First-principles data

When hydrogen substituted for one ruthenium atom 2.2 Å beneath the CsCl-type RuSi(110) surface terminated by both ruthenium and silicon (H sits at the side of the vacancy, whose formation is included) is calculated with r²SCAN+rVV10 on rescaled rev-vdW-DF2 geometries (remark: the same calculation in rev-vdW-DF2 missed its lab check on pure metals), the E_f(H_Ru) with μ_H = ½ E(H2, g) and μ_Ru from bulk Ru is 2.69 eV and the segregation energy ΔE_seg referenced to a like site 4.2 Å beneath the surface (negative values favour this site) is -0.32 eV.
When Ir substituting for one Rh atom at a depth of 3.7 Å in Rh(100) is calculated with r²SCAN+rVV10 on rescaled rev-vdW-DF2 geometries (remark: the same calculation in rev-vdW-DF2 missed its lab check on pure metals), the substitution energy E_sub (Ir on the Rh site, elemental solid reference states) is -0.07 eV.